Computed values

A (0001) film of Mn3Sn (about 8 Å thick, with Ti for the outermost Mn) was studied in DFT-PBEsol, where its work function equals 4.37 eV.

A (0001)-cut slab of Cu (about 14 Å thick, with Co for the outermost Cu) was studied in optB88-vdW, where its work function equals 5.48 eV.

the (010) MnP-type ZrTe surface in Pnma, No. 62 (3.8 Å film) was studied in DFT-PBE, where its work function equals 3.81 eV.

Within PBE+D3(BJ), a freestanding sheet of VOBr in Pmmn, No. 59 (1 layer) is found to have a work function of 4.94 eV.

A (11-20) film of PtCu (about 10 Å thick ({110} on the underlying cubic axes), with Co for the outermost Cu) was studied in DFT-r2SCAN, where its work function equals 4.59 eV.

Within DFT-PBEsol, the (100) CoNiAl₂ surface in P2₁, No. 4 (13.7 Å film) is found to have a work function of 4.62 eV.

Within DFT-PBE, the (10-10) surface of α-NiS in P63/mmc (6.0 Å film) is found to have a work function of 5.39 eV.

Within DFT (LDA), the (100) IrPtSi₂ surface in Pmn2₁, No. 31 (3.5 Å film) is found to have a work function of 4.84 eV.

The (010) surface of HfTiGe2 in Amm2 (3.8 Å film) was studied in DFT-PBEsol, where its work function equals 4.13 eV.

the (112̄0) WMoN surface in R3m, No. 160 (7.2 Å film) was studied in DFT-r2SCAN, where its work function equals 4.18 eV.

the (100) PdNiGe₂ surface in Pmn2₁, No. 31 (3.5 Å film) was studied in DFT-PBEsol, where its work function equals 4.85 eV.

Within DFT-r2SCAN, a (001)-cut slab of Mo (about 11 Å thick, with W for the outermost Mo) is found to have a work function of 4.12 eV.